1. SrCa2In2As4 (C2/m): r2SCAN+D3(BJ) calculated electronic band gap 0.63 eV